Calculated properties

HSE06@PBE predicts that MgCdSe2 (R3m) (on the lattice of MgZnSe2) has a calculated band gap of 2.52 eV.